First-principles data

1. Al<sub>5</sub>Ti<sub>2</sub> (R-3m): PBEsol density of states within about 0.2 eV of the Fermi energy 0.623 states/eV per atom
2. Cs4KCuO2Te (P4/mmm): PBEsol theoretical minimum direct energy gap 0.792 eV
3. CuCr<sub>5</sub> (P4/mmm): PBEsol lowest zone-center optical phonon frequency (negative if imaginary) 95.37 cm⁻¹
4. Rh<sub>2</sub>SrBa<sub>3</sub>O<sub>9</sub> (P-3m1), at 3 gigapascals: PBEsol average volume per atom 14.8 Å³ per atom
5. Ga5Al2N7 (Imm2), Imm2 order with 43% unlike pairs: r2SCAN calculated density 5.333 g/cm^3, mean nearest-neighbour distance 1.918 Å, a-axis length 3.159 Å, b 22.12 Å, cell length c 4.462 Å
6. ordered In<sub>1.5</sub>Ga<sub>0.5</sub>NAs (Cm): SevenNet-l3i5 (machine-learned potential) modulus of rigidity (Hill average) 23.68 GPa, modulus of elasticity (Hill average) 63.90 GPa, Hill-averaged Poisson ratio 0.349, theoretical Vickers hardness (H<sub>v</sub>, empirical model) 3.576 GPa, polycrystalline longitudinal sound velocity 4.113 km s⁻¹, aggregate shear-wave velocity V<sub>S</sub> 1.979 km s⁻¹
7. MoWNbSe<sub>6</sub> (Cm), at 1 gigapascals: mBEEF theoretical VBM–CBM gap 0.00 eV
8. IrGe<sub>4</sub> (P3<sub>1</sub>21): r2SCAN average volume per atom 17.5 Å³ per atom